Simulation summary

- tetragonal MnCo2Al (P4/mmm): AM05+SOC calculated band gap 0.00 eV
- β-ZrSi (Cmcm): RPA@r2SCAN formation energy -0.92 eV per atom; vs experiment: ZrSi (phase not stated): formation enthalpy -35.4 kcal/mol (298 K)